Simulation summary

crystal	space group	method	result
FeGeMoO6	P42nm	r2SCAN+U	nearest neighbours (Ge–O) 1.88 Å; nearest neighbours (Mo–O) 1.93 Å; nearest neighbours (Fe–O) 1.99 Å
Ca<sub>4</sub>PdPt<sub>3</sub>	P4/mmm, no. 123	r2SCAN	mean Bader charge (Ca) 1.36 e; mean Bader charge (Pd) -1.05 e; mean Bader charge (Pt) -1.46 e
Mg<sub>3</sub>RhPt<sub>2</sub>	P-3m1, no. 164	r2SCAN	resistivity times mean free path along worst axis 19.3 ×10⁻¹⁶ Ω m²
SrLa<sub>2</sub>Se<sub>4</sub>	Pnma, no. 62	r2SCAN+rVV10	electron density of states mass 0.67 m_e; effective density of conduction states at 300 K 1.4e+19 per cm³; distance to the next conduction band 0.21 eV; hole mass 1.1 m_e; hole density of states mass 1.2 m_e; effective density of valence states at 300 K 3.4e+19 per cm³